First-principles data

At the ωB97M-V//ωB97X-D3(BJ) level, the gas-phase dissociative ionization e⁻ + PO2F → PO2⁺ + F + 2 e⁻ (remark: not checked against measurements) shows a thermochemical threshold E_th(0 K) of 15.95 eV. According to ωB97M-V//ωB97X-D3(BJ), the gas-phase dissociative ionization e⁻ + MgEt(NH2) → MgEt + NH2⁺ + 2 e⁻ (remark: not checked against measurements) has a thermochemical threshold E_th(0 K) of 14.73 eV. According to PBE0-D3(BJ)//ωB97X-D3(BJ), the dissociative (e,2e) ionization of gas-phase Cr(PF3) to Cr⁺ and neutral PF3 (remark: not checked against measurements) has a thermochemical threshold E_th(0 K) of 7.18 eV. At the CCSD(T)//ωB97X-D3(BJ) level, the gas-phase dissociative ionization e⁻ + AlMe(NHtBu) → Al(NHtBu) + CH3⁺ + 2 e⁻ (remark: not checked against measurements) shows a thermochemical threshold E_th(0 K) of 11.45 eV. At the r2SCAN-D4//ωB97X-D3(BJ) level, the gas-phase dissociative ionization e⁻ + Hf(EtCp)(NMe2)3 → Hf(NMe2)3 + EtCp⁺ + 2 e⁻ (remark: not checked against measurements; a ground state's spin is unsure) shows a thermochemical threshold E_th(0 K) of 11.81 eV. According to ωB97M-V//ωB97X-D3(BJ), the gas-phase ion-pair formation e⁻ + SiBr4 → SiBr3⁺ + Br⁻ + e⁻ (remark: not checked against measurements) has a thermochemical threshold E_th(0 K) of 8.06 eV. According to ωB97M-V//ωB97X-D3(BJ), the gas-phase dissociative electron attachment e⁻ + Ru(O)H → RuO + H⁻ (remark: not checked against measurements) has a thermochemical threshold E_th(0 K) of 2.02 eV. According to B2GP-PLYP-D3(BJ)//ωB97X-D3(BJ), the gas-phase dissociative ionization e⁻ + WCl5(OH2) → WCl5⁺ + H2O + 2 e⁻ (remark: not checked against measurements) has a thermochemical threshold E_th(0 K) of 9.02 eV. According to PBE0-D3(BJ)//ωB97X-D3(BJ), the electron-impact fragmentation of RuO2I gas into the cation RuO2⁺ and the atomic anion I⁻ (remark: not checked against measurements) has a thermochemical threshold E_th(0 K) of 9.28 eV. According to B2GP-PLYP-D3(BJ)//ωB97X-D3(BJ), the gas-phase dissociative electron attachment e⁻ + InCl2(OCH2CF3) → InCl(OCH2CF3)⁻ + Cl (remark: not checked against measurements) has a thermochemical threshold E_th(0 K) of 0.28 eV. At the ωB97M-V//ωB97X-D3(BJ) level, the gas-phase ion-pair formation e⁻ + HfCl(OMe)2 → Hf(OMe)2⁺ + Cl⁻ + e⁻ (remark: not checked against measurements) shows a thermochemical threshold E_th(0 K) of 7.75 eV. At the r2SCAN-D4//ωB97X-D3(BJ) level, the gas-phase dissociative electron attachment e⁻ + Ag(CNMe) → Ag + CNMe⁻ (as loosely held pieces) (CNMe: methyl isocyanide) (remark: not checked against measurements) shows a thermochemical threshold E_th(0 K) of 0.56 eV. According to CCSD(T)//ωB97X-D3(BJ), gas-phase dissociative attachment (e + Ir(CO)(N2) → N2 + Ir(CO)⁻) (remark: not checked against measurements; includes a large, rough spin-orbit shift) has a thermochemical threshold E_th(0 K) of -0.40 eV. According to CCSD(T)//ωB97X-D3(BJ), the gas-phase dissociative electron attachment e⁻ + ZnCl(NMe2) → ZnCl + NMe2⁻ (remark: not checked against measurements) has a thermochemical threshold E_th(0 K) of 2.57 eV. At the r2SCAN-D4//ωB97X-D3(BJ) level, the gas-phase dissociative ionization e⁻ + AlH(SMe) → AlH + SMe⁺ + 2 e⁻ (remark: not checked against measurements) shows a thermochemical threshold E_th(0 K) of 11.74 eV. At the r2SCAN-D4//ωB97X-D3(BJ) level, neutral loss of CF3 on electron ionization of gaseous ZnH(CF3) (products: ZnH⁺ + CF3 + 2 e⁻) (remark: not checked against measurements) shows a thermochemical threshold E_th(0 K) of 11.02 eV. At the B2GP-PLYP-D3(BJ)//ωB97X-D3(BJ) level, the gas-phase dissociative electron attachment e⁻ + TiCl2(OMe)2 → TiCl(OMe)2⁻ + Cl (remark: not checked against measurements; a ground state's spin is unsure) shows a thermochemical threshold E_th(0 K) of 3.80 eV. At the ωB97M-V//ωB97X-D3(BJ) level, the gas-phase dissociative ionization e⁻ + YO(OH) → Y(OH) + O⁺ + 2 e⁻ (remark: not checked against measurements) shows a thermochemical threshold E_th(0 K) of 19.78 eV. According to r2SCAN-D4//ωB97X-D3(BJ), the gas-phase EI fragmentation FeH2(CO)2 + e⁻ → [FeH2(CO)]⁺ (rearrangement ion) + CO + 2e⁻ (remark: not checked against measurements) has a thermochemical threshold E_th(0 K) of 8.60 eV. At the ωB97M-V//ωB97X-D3(BJ) level, the gas-phase dissociative electron attachment e⁻ + AlMe2(OH2) → AlMe(OH2)⁻ (as loosely held pieces) + CH3 (remark: not checked against measurements) shows a thermochemical threshold E_th(0 K) of 2.11 eV. According to ωB97M-V//ωB97X-D3(BJ), the gas-phase dissociative electron attachment e⁻ + Se(iPr)Cl → SeCl + iPr⁻ (remark: not checked against measurements) has a thermochemical threshold E_th(0 K) of 2.81 eV. According to r2SCAN-D4//ωB97X-D3(BJ), the gas-phase dissociative electron attachment e⁻ + S(OH)(OEt) → S(OEt) + OH⁻ (remark: not checked against measurements) has a thermochemical threshold E_th(0 K) of 1.38 eV. According to PBE0-D3(BJ)//ωB97X-D3(BJ), the gas-phase dissociative ionization e⁻ + MgCpBr → MgBr + Cp⁺ + 2 e⁻ (remark: not checked against measurements) has a thermochemical threshold E_th(0 K) of 11.70 eV. At the PBE0-D3(BJ)//ωB97X-D3(BJ) level, the reaction WSF4(g) + e⁻ → WSF3(g) + F⁻(g) (remark: not checked against measurements) shows a thermochemical threshold E_th(0 K) of 2.08 eV. According to r2SCAN-D4//ωB97X-D3(BJ), the gas-phase dissociative electron attachment e⁻ + InMe(iPr) → In(iPr)⁻ + CH3 (remark: not checked against measurements) has a thermochemical threshold E_th(0 K) of 0.73 eV. According to r2SCAN-D4//ωB97X-D3(BJ), the gas-phase ion-pair formation e⁻ + Fe(acac)2 → Fe(acac)⁺ + acac⁻ + e⁻ (acac: acetylacetonato) (remark: not checked against measurements) has a thermochemical threshold E_th(0 K) of 8.39 eV. At the r2SCAN-D4//ωB97X-D3(BJ) level, the gas-phase dissociative ionization e⁻ + 2-C5F8 → CF3CF2CCCF2 + F⁺ + 2 e⁻ (parent molecule: octafluoro-2-pentyne) shows a thermochemical threshold E_th(0 K) of 22.13 eV. At the CCSD(T)//ωB97X-D3(BJ) level, dissociative electron attachment to gas-phase CH3CF=CH2 giving H⁻ + CH2CFCH2 (parent molecule: 2-fluoropropene) (remark: not checked against measurements) shows a thermochemical threshold E_th(0 K) of 3.08 eV. According to PBE0-D3(BJ)//ωB97X-D3(BJ), the gas-phase ion-pair formation e⁻ + SiF2(NHMe) → SiF2⁻ + NHMe⁺ (rearranged) + e⁻ (remark: not checked against measurements) has a thermochemical threshold E_th(0 K) of 8.00 eV. According to PBE0-D3(BJ)//ωB97X-D3(BJ), the gas-phase electron-impact dissociative ionization e + CH2F → CH2⁺ + F + 2e (remark: not checked against measurements) has a thermochemical threshold E_th(0 K) of 15.60 eV. According to B2GP-PLYP-D3(BJ)//ωB97X-D3(BJ), the gas-phase dissociative electron attachment e⁻ + TaCl5(py) → TaCl4(py)⁻ + Cl (py: pyridine) (remark: not checked against measurements) has a thermochemical threshold E_th(0 K) of 2.22 eV. According to CCSD(T)//ωB97X-D3(BJ), the gas-phase dissociative electron attachment e⁻ + BMe2(OSiH3) → BMe2 + SiH3O⁻ (remark: not checked against measurements) has a thermochemical threshold E_th(0 K) of 3.22 eV.